Q: What does RPBE//rev-vdW-DF2 give for AlH3(N(CH3)3) adsorbed on Co(0001) (remark: the same calculation in rev-vdW-DF2 missed its lab check)?
A: The energy of adsorption (negative = exothermic) is -1.69 eV and the reaction energy to form it from solid aluminum and gaseous CH4, NH3 and H2 is 1.68 eV.

Task: estimate the rev-vdW-DF2//r2SCAN+rVV10 result for C2H6 on α-cristobalite SiO2(101) with 2.4 trimethylsiloxy and 2.4 OH groups per nm² (undissociated, 0.61 molecules/nm²) (remark: not checked against measurements; one of several forms of this termination).
Answer: adsorption energy, defined as E(adsorbate/surface) − E(surface) − E(free adsorbate) -0.28 eV

Q: What does r2SCAN+rVV10 give for EtCOOH adsorbed on bare CoSi2(111), ending in a Si-Co-Si trilayer (undissociated, 0.91 molecules/nm²) (remark: not checked against measurements; at best metastable, as a reacted form is lower in r2SCAN+rVV10)?
A: The adsorption energy, defined as E(adsorbate/surface) − E(surface) − E(free adsorbate) is -1.10 eV.

Q: What does r2SCAN+rVV10 give for pyrrole adsorbed on bare TiN(100) (undissociated, 0.86 molecules/nm²) (remark: this method missed its lab check)?
A: The adsorption energy, defined as E(adsorbate/surface) − E(surface) − E(free adsorbate) is -0.79 eV.

Task: estimate the HSE06-D3//r2SCAN+rVV10 result for (2,4-dimethylpentadienyl)(ethylcyclopentadienyl)ruthenium adsorbed on diamond(100)-(2×1), with one H on each dimer atom (undissociated, 0.99 molecules/nm²) (remark: not checked against measurements).
Answer: adsorption energy, defined as E(adsorbate/surface) − E(surface) − E(free adsorbate) -0.77 eV

Task: estimate the ωB97M-V//r2SCAN+rVV10 result for NF3 adsorbed on fluorinated rutile TiO2(110), with 5.2 terminal F and 5.2 bridging F per nm² (coverage 0.87 per nm², intact) (remark: not checked against measurements; depends on the slab's thickness; the surface is metastable, as it has a lower form).
Answer: adsorption energy, defined as E(adsorbate/surface) − E(surface) − E(free adsorbate) -0.19 eV

Q: What does RPA+rSE@PBEsol//r2SCAN+rVV10 give for aniline adsorbed on hydroxylated monoclinic ZrO2(-111), with 4.5 bridging OH per nm² (undissociated, 0.75 molecules/nm²) (remark: not checked against measurements; a bond of the surface opens)?
A: The adsorption energy, defined as E(adsorbate/surface) − E(surface) − E(free adsorbate) is -1.39 eV.

Q: What does HSE06-D3//r2SCAN+rVV10 give for EtSH adsorbed on bare monoclinic WO3(001) (undissociated, 0.92 molecules/nm²) (remark: not checked against measurements)?
A: The adsorption energy, defined as E(adsorbate/surface) − E(surface) − E(free adsorbate) is -1.15 eV.

Task: estimate the RPBE//rev-vdW-DF2 result for Zn(C2H5)(dmap) adsorbed on Ni(111) (dmap: 1-dimethylamino-2-propoxide) (remark: the same calculation in rev-vdW-DF2 missed its lab check).
Answer: energy of adsorption (negative = exothermic) -0.32 eV and energy of formation from Zn(s), CH4(g), H2O(g), NH3(g) and H2(g) 7.37 eV

Task: estimate the RPBE-D3//r2SCAN+rVV10 result for NH2 on the (0001) face of β-Si3N4 with surface densities of 6.0 nm⁻² F and 6.0 nm⁻² NH (undissociated, 0.67 molecules/nm²) (remark: not checked against measurements).
Answer: adsorption energy, defined as E(adsorbate/surface) − E(surface) − E(free adsorbate) -0.33 eV

Q: What does r2SCAN+rVV10 give for atomic Cl adsorbed on bare W(110) (coverage 0.88 per nm²) (remark: this method missed its lab check)?
A: The adsorption energy, defined as E(adsorbate/surface) − E(surface) − E(free adsorbate) is -4.43 eV and the E(adsorbate/surface) − E(surface) − ½E(Cl2) is -3.12 eV.

Q: What does r2SCAN+rVV10 give for NO on H-terminated 4H-SiC(0001), all top-layer Si dangling bonds capped by H (undissociated, 1.02 molecules/nm²) (remark: not checked against measurements; at best metastable, as a reacted form is lower in r2SCAN+rVV10)?
A: The adsorption energy, defined as E(adsorbate/surface) − E(surface) − E(free adsorbate) is -0.09 eV.